DFT results

| formula | symmetry | case | method | remark | Si 2p EB(defective) − EB(pristine) in the initial-state picture for an atom 2.1 Å from the defect centre [eV] | initial-state Si 2p core-level binding-energy shift relative to the perfect crystal, averaged over 2 atoms 2.6 Å from the defect center [eV] | Si 2p EB(defective) − EB(pristine) in the initial-state picture for an atom 2.7 Å from the defect centre [eV] | initial-state Si 2p core-level binding-energy shift relative to the perfect crystal, averaged over 2 atoms 3.5 Å from the defect center [eV] | Si 2p EB(defective) − EB(pristine) in the initial-state picture for an atom 3.6 Å from the defect centre [eV] | initial-state Si 2p core-level binding-energy shift relative to the perfect crystal, averaged over 4 atoms 3.7 Å from the defect center [eV] |
|---|---|---|---|---|---|---|---|---|---|---|
| diamond cubic Si | Fd-3m | vacancy of Si next to interstitial F, charge +1 | DFT (r2SCAN) | such values missed their lab check; one k-point can split like atoms by about 0.3 eV; the frozen core may make Si's shifts 10 to 20% too large | 1.00 | 0.57 | 1.17 | 0.10 | 0.19 | 0.41 |